| Formula | Space group | Theory | Remark | Result |
|---|---|---|---|---|
| VRu2Zn | Fm-3m | SOGGA | doubtful: it includes the strain energy of another functional's geometry | E_form -0.18 eV per atom |
| TaFeGa5 | P4/mmm | r2SCAN meta-GGA | - | a-axis lattice constant 4.032 angstrom; c 6.521 angstrom; density 9.170 g/cm3; mean nearest-neighbor separation 2.515 angstrom; average bond length from Ta to its 12 closest atoms 2.829 angstrom |